First-principles data

At the r2SCAN ΔSCF level, an O atom (of a hydroxyl; neighbours Zn at 2.08 Å (which has 4 O), In at 2.21 Å (6 O), In at 2.47 Å (6 O); H at 0.976 Å; 0.98 Å from the defect) at an O vacancy holding two H (charge +2; as one H on metal and a hydroxyl; the missing O was bonded to 1 In, 1 Ga and 1 Zn; nearest metals Ga at 1.6 Å, Zn at 2.0 Å, Zn at 3.0 Å, In at 3.0 Å and In at 3.6 Å) in low-density amorphous structure of InGaZnO4 at 5.24 grams per cubic centimetre (remark: a learned potential made the glass; without the cell's charged background, about 0.2 eV higher per unit of positive charge) shows an O 1s core-level binding energy shift relative to the O average in the defect-free film of 1.88 eV.